gaseous PdO(OH)⁺, triplet, cation of: hydroxooxopalladium by PBE0-D3(BJ)//ωB97X-D3(BJ) (remark: the singlet is spin-contaminated, so the true gap may differ much) → E(singlet) − E(triplet) 0.19 eV
mono-Cl-terminated Si(100)-(2×1) (one Cl bonded to each dimer atom), etch step (*Si)2SiCl2 + Cl(g) → (*Si)SiCl3 + *Si• (Cl• breaking the Si-Si back bond; once the site has reacted with 1 Cl2), 1.18 nm² surface cell by HSE06-D3(BJ)//r2SCAN+rVV10 with a ωB97M-V cluster correction (remark: not checked against measurements; includes the strain of a crowded layer; without the halogen atom's spin-orbit coupling) → adsorption energy of the unreacted molecule (negative = exothermic) -0.13 eV
step Ir(CH3NC(CH3)NCH2)* → Ir* + CH3NC(CH3)NCH2* on the Al/Ir-terminated IrAl(110) surface by harmonic transition-state theory on r2SCAN+rVV10//rev-vdW-DF2 (remark: the same calculation in rev-vdW-DF2 missed its lab check on barriers; the barrier may be too low, as DFT didn't follow the whole path) → log10(kf/s⁻¹) at 200 °C 2.8, log10(kf/s⁻¹) at 300 °C 4.6, log10(kf/s⁻¹) at 400 °C 5.8, log10 of the reverse rate coefficient in s⁻¹ per surface site at 300 °C, for unit coverages of the reacting species 5.4
clean W(110) surface, reaction Hf(OtBu)4 → C16H35HfO4* + H* (by C-H scission; Hf(OtBu)4 = tetrakis(tert-butoxo)hafnium) at a full inhibitor layer of butanal (bound by butanal → C4H7O* + ½ H2; 4.0 per nm²), 1.48 nm² supercell by r2SCAN+rVV10 → q_Bader of the reacting W atom at the transition state 0.32 e, q_Bader of the reacting C atom at the transition state -0.31 e, q_Bader of the reacting H atom at the transition state -0.22 e
Sc-doped rocksalt AlN with 50% of the cation sites substituted, no applied stress, one SQS realization with cell contents Al24Sc24N48 by HSE06 on r2SCAN+rVV10 geometries (remark: not checked against measurements) → ΔE_VBM with respect to the wurtzite phase (aligned at anion sites) 0.95 eV, ΔEc relative to wurtzite (anion-aligned) -0.85 eV
[Zn(HS)(H2O)4]+ in water, distorted trigonal bipyramidal, singlet; ligand, in any protonation state: sulfide by ωB97M-V/SMD//B3LYP-D4 with no outer waters → Wiberg bond order from Zn to HS 0.39, min. Zn–O(aqua) Wiberg bond order (WBO) 0.08, highest Wiberg bond index (WBI) between Zn and a coordinated water molecule 0.11
GaAs(110) passivated with OH on Ga and H on As, one on each top-layer atom, reaction O-H* + MoO2Cl2 → O-MoO2Cl* + HCl (first ligand exchange), 1.35 nm² surface cell by transition-state theory on RPBE//r2SCAN+rVV10 (remark: r2SCAN+rVV10 missed its lab check on barriers; the products lie above the transition state) → log10 of the reaction rate per free site in s⁻¹ from the gas at 1 Torr and 300 °C -5.9, log10 of the reaction rate per free site in s⁻¹ from the gas at 1 Torr and 400 °C -5.1
the gas-phase dissociation SiCl3(NHMe) → SiCl2(NHMe) + Cl by PBE0-D3(BJ)//ωB97X-D3(BJ) (remark: not checked against measurements) → energy required to break the bond at T = 0 K 4.64 eV
clean Ru(0001) surface, C atom (in C6H14NSi; bonded to H, N and 2 C; one of 2 alike) of reacted SiH3(NiPr2) (split into C6H14NSi (on Ru) and 3 × H (on Ru)), adsorbed at a surface density of 0.99 × 10¹⁴ per cm² by RPBE ΔSCF on r2SCAN+rVV10 geometries (remark: its lab check passed, but had no case like this; other products may be lower; the hole is probably overscreened in this small cell; a charge-transfer final state, so the main line may lie higher) → C 1s BE (vs. EF, one-point calibration to experiment) 285.86 eV
tetragonal (P42/nmc) HfO2 with Ba on 3.12% of the cation sites and compensating vacancies on 1.56% of the O sites, stress-free, one quasi-random Hf31BaO63 cell by LDA (remark: the same calculation in r2SCAN+rVV10 missed its lab check; the tetragonal cell is distorted, and is tetragonal only on average) → ⟨ε^S⟩, static relative permittivity 34.6, minimum principal static dielectric constant (clamped, constant strain) 27.7, intermediate principal component of the static permittivity tensor (clamped) 31.1, maximum principal value of the clamped static dielectric tensor (constant strain) 45.1
short-circuited SrRuO3(001)/wurtzite AlN(0001)/SrRuO3(001) capacitor with SrO-terminated electrodes, cubic-phase perovskite SrRuO3 strained onto a film of 8 cation planes, atomically abrupt contacts, single-domain state by PBEsol on r2SCAN+rVV10 geometries (remark: the same calculation in r2SCAN+rVV10 missed its lab check; an electrode reconstructed; carriers spilled into the film in r2SCAN+rVV10, so barriers and fields reflect a pinned band edge, not the interface; includes any change in the interface's bonding) → ferroelectric modulation of the electron barrier height (polarisation away from minus towards the electrode) 4.50 eV
dissociation of adsorbed CH3CH2CH2CH3 into CH3CH2CH2CH2* and H* on Si-terminated C54 TiSi2(111) by rev-vdW-DF2 → r(C···H) of the scissile bond in the transition structure 1.89 angstrom, rigid-slab imaginary frequency at the first-order saddle point, given as a positive number 239 cm⁻¹, Q_ads^TS (Bader, net) -0.69 e, zero-point energy correction to the forward activation energy -0.14 eV
gas-phase reaction PEt3 + HF → PEt2F + C2H6 by transition-state theory on ωB97M-V//PBE0-D3(BJ) (remark: not checked against measurements; the barrier from the reactants' complex may be much higher) → log10 of the effective first-order rate constant in s⁻¹ for 100 Pa of coreactant at 200 °C -23.7, log10 of the effective first-order rate constant in s⁻¹ for 100 Pa of coreactant at 300 °C -19.0, log10 of the effective first-order rate constant in s⁻¹ for 100 Pa of coreactant at 400 °C -15.7
fluorinated silicate glass (SiOF) containing 7 at.% F (Si36F8O68 cell), one H2 molecule, one cell's bottleneck, 8 Si/8 O ring, center 1.83 Å from nearest undisplaced glass atom, min. contact H–F 2.09 Å by transition-state theory on r2SCAN+rVV10 (remark: not checked against measurements; the glass is a bond-switching model; uncertain by an order of magnitude or more; a real film may be far more permeable) → log₁₀[P/(mol m⁻¹ s⁻¹ Pa⁻¹)] (that cell, dilute gas, 25 °C) -20.8, log₁₀[P/(mol m⁻¹ s⁻¹ Pa⁻¹)] (that cell, dilute gas, 200 °C) -17.9, log₁₀[P/(mol m⁻¹ s⁻¹ Pa⁻¹)] (that cell, dilute gas, 400 °C) -16.3, log₁₀[P/(mol m⁻¹ s⁻¹ Pa⁻¹)] (that cell, dilute gas, 900 °C) -14.7
two-atom system of uncharged I and Hg in free space, unrestricted formalism, lowest electronic state obtained by scalar-relativistic r2SCAN → ⟨S²⟩ at 0.4 Å 3.76, ⟨S²⟩ at 0.45 Å 3.76, ⟨S²⟩ at 0.5 Å 3.76, ⟨S²⟩ at 0.6 Å 3.76, ⟨S²⟩ at 0.7 Å 3.76, ⟨S²⟩ at 0.8 Å 3.76
otherwise uncovered silicon (001) surface with 2×1 periodicity, reaction GeH3* → GeH2* + H* (decomposition of an adsorbed fragment; the group's H moves to a surface Si atom that is three or more bonds from its site, and its Ge atom bonds to a surface Si atom that is two bonds from its site) at the two atoms of one dimer (Si-GeH3 and Ge-H), 2.36 nm² surface cell by HSE06-D3(BJ)//r2SCAN+rVV10 (remark: r2SCAN+rVV10 missed its lab check on barriers; a bare dimer is flat rather than buckled in some state; a lower path may exist; a spin crossing wasn't calculated; a structure isn't fully relaxed; other bonds change too; the saddle covers only part of the step) → energy barrier 0.89 eV
amorphous In-Ga-Zn oxide (In:Ga:Zn = 1:3:2), O atom (bonded to 1 Ga and 3 Zn at 1.87 to 2.43 Å), defect-free, quenched sample 7 by r2SCAN with semicore states (remark: such values missed their lab check; a learned potential made the glass) → C_Q (e²qQ/h) of ¹⁷O 2.93 MHz
cubic platinum (space group Fm-3m), freestanding NW (wire axis ∥ [111], D = 0.58 nm), 12 atoms in one repeat length by PBEsol (remark: this method missed its lab check on elements' work functions) → work function 5.39 eV
bare Cu2O(111), ordered monolayer of the thiol C6H6S (R-SH → RS* + H*, R = phenyl, H* on a surface anion), 4.84 molecules per nm², 3 per cell by rev-vdW-DF2 (remark: this kind of calculation missed its lab check; a non-stoichiometric surface may be more stable; the molecules pull a cation off the surface, and may etch it) → SAM thickness (uncoated surface's top atom to molecules' top atom, H atoms excluded) 5.5 angstrom
Rh/h-BN free-standing monolayer with a pentagon-heptagon grain boundary, tilt angle 21.8°, homoelemental N-N bonds (one Rh atom) by HSE06+rVV10 on r2SCAN+rVV10 geometries (remark: not checked against measurements; the highest hop lies on one face, not in the crossing) → out-of-plane diffusion barrier across the sheet from the top side, from the landing site 1.68 eV, through-sheet diffusion barrier from below, starting at the landing site 1.81 eV
the gas-phase ion-pair formation e⁻ + Ru(OMe)3 → Ru(OMe)2⁻ + OCH3⁺ (rearranged) + e⁻ by B2GP-PLYP-D3(BJ)//ωB97X-D3(BJ) (remark: not checked against measurements) → thermodynamic threshold energy at 0 K 8.58 eV
two-atom system of uncharged Ba and W in free space, lowest state found, impact parameter b = 0, vs. Ecm by scalar-relativistic MP2 (remark: not checked against measurements; lacks spin-orbit coupling, which matters here; less sure, as one determinant describes the pair poorly) → minimum approach distance at an energy of 1 eV 2.130 angstrom, minimum approach distance at an energy of 3 eV 1.949 angstrom
β-Si3N4(0001) with 6.0 OH/nm² and 6.0 NH/nm², reaction O-H* + MoO2Br2 → O-MoO2Br* + HBr, lateral cell area 1.50 nm², under 10 Pa of gas by transition-state theory on HSE06-D3(BJ)//r2SCAN+rVV10 (remark: r2SCAN+rVV10 missed its lab check on sticking probabilities; the slab has a lower form) → base-10 logarithm of the per-site net rate in s⁻¹ at 150 °C, assuming no competing reactions -0.5, base-10 logarithm of the per-site net rate in s⁻¹ at 250 °C, assuming no competing reactions -0.5, base-10 logarithm of the per-site net rate in s⁻¹ at 350 °C, assuming no competing reactions -0.5, base-10 logarithm of the per-site net rate in s⁻¹ at 450 °C, assuming no competing reactions -0.4
two-atom system of uncharged Cl and Ta in free space, unrestricted formalism, lowest electronic state obtained by scalar-relativistic r2SCAN → ⟨S²⟩ at 1.3 Å 1.01, ⟨S²⟩ at 1.4 Å 1.01, ⟨S²⟩ at 1.5 Å 1.01, ⟨S²⟩ at 1.6 Å 1.01, ⟨S²⟩ at 1.8 Å 1.01, ⟨S²⟩ at 2 Å 6.01
acac* → CH3CCHC(CH3)O* + O* step on the Al/Co-terminated (110) facet of CoAl, acac: acetylacetonate by rev-vdW-DF2 (remark: this method missed its lab check) → intrinsic activation energy of the surface step, from the adsorbed reactant 0.57 eV
gaseous GaMe2I, name: iododimethylgallium by ωB97M-V without VV10//ωB97X-D3(BJ) (remark: not checked against measurements) → mean static electronic polarizability ⟨α⟩ 13.6 Å³
aqueous cleavage of the Si-N bond of Si(NH2)3-NHSiH3 (a cluster model of silicon nitride) by NH2OH (by its O), 3 additional explicit H₂O, etchant at 1 mol L⁻¹, associative reaction path by r2SCAN-D4/SMD//B3LYP-D4 (remark: this method missed its lab check; ωB97M-V's Si-N barriers are far below those from measured etch rates) → Gibbs free energy of activation ΔG‡ at 25 °C for the greatest climb from the reactants or any previously reached minimum 57.5 kJ/mol, log10 of the Eyring rate constant per bond (s⁻¹) at 25 °C and 1 M etchant 2.7
bare Ge(100)-p(2x2) slab with buckled dimers compared with an amorphous SiO2 slab terminated by 4.1 OH per nm², initial uptake of SnCl4 with no inhibitor, precursor pressure of 10 Pa by transition-state theory on rev-vdW-DF2//r2SCAN+rVV10 (no better than guessing on published processes) (remark: this method missed its lab check on sticking probabilities; first steps on ideal surfaces, not a film's selectivity; one patch of a glass that a learned potential made; the slab has a lower form; this approach missed its lab check on selectivity; uptake on SiO2 may be too low; uptake on bare Ge may be too high) → base-10 logarithm of the relative uptake rate on bare germanium versus SiO2 at 250 °C 5.5, base-10 logarithm of the relative uptake rate on bare germanium versus SiO2 at 400 °C 5.2, base-10 logarithm of the relative uptake rate on bare germanium versus SiO2 at 550 °C 5.0
interstitial Ru in amorphous Ta40W35Si25, relaxation started from the biggest holes in the network, averaged over sites by PBEsol on r2SCAN geometries (remark: not checked against measurements; a learned potential made the glass; the glass settled further at some sites) → incorporation energy with respect to bulk Ru -0.02 eV
the gas-phase dissociation C2H3F → C2H3 + F, parent molecule: fluoroethylene by CCSD(T)//ωB97X-D3(BJ) (remark: not checked against measurements) → energy required to break the bond at T = 0 K 5.27 eV
CH3CH_ad → CH3C_ad + H_ad on IrSi (011) (Si-terminated, axes b < a < c) by r2SCAN+rVV10//rev-vdW-DF2 (remark: the same calculation in rev-vdW-DF2 missed its lab check) → intrinsic activation energy of the surface step, from the adsorbed reactant 1.19 eV
Si-terminated C40 NbSi2(10-11) with a flat, clean surface, cut with its top layer 0.50 Å above the next (Nb/Si) layer, primitive surface cell by r2SCAN + Boltzmann transport (remark: this method missed its lab check on pure metals) → 1 − p, with p the Fuchs specularity parameter (0 for specular reflection) 0.581, surface-scattering contribution to the resistivity–thickness product per surface, thick-film limit, averaged over current directions 23.59 μΩ cm nm, resistivity increase due to surface scattering times film thickness, per surface, for thick films carrying current along [1-210] 18.00 μΩ cm nm, resistivity increase due to surface scattering times film thickness, per surface, for thick films carrying current along [10-1-2] 29.30 μΩ cm nm, surface diffuseness 1 − p of the unrelaxed structure (0 = fully specular) 0.578, (ρ − ρ_bulk)·d per surface of a thick film in the fully diffuse limit 40.60 μΩ cm nm